{"formula": "extra Rh atom in ordinary-density amorphous SiO2 built by bond switching", "case": "net charge +1, mean of per-cell minimum-energy sites", "xc": "r2SCAN", "remark": "this method missed its lab check; the glass is a bond-switching model", "minimum interatomic distance to Rh [angstrom]": 2.38}